Q: What does LDA give for CaPdGa$_{2}$Si [#107]?
A: The density of states within about 0.2 eV of the Fermi level is 0.338 states/eV per atom.